DFT results

With PBEsol, we obtain for Bi substituting for Se in CdZnSeTe (Pmm2) (25% Bi) a calculated HOMO-LUMO energy gap ΔE$_{HL}$ of 0.000 eV.